| Crystal | Symmetry | Case | experiment | Theory | Result |
|---|---|---|---|---|---|
| Ni3Ge | P63/mmc | - | Ni3Ge (Pm-3m): formation enthalpy -117 kJ/mol | PET-OMat-S (machine-learned potential) | formation energy -0.25 eV/atom |
| VRb2FrTe4 | I-42m | using the FrRb2TaTe4 cell parameters | - | DFT-HSE06 | CBM effective mass 1.05 m₀ |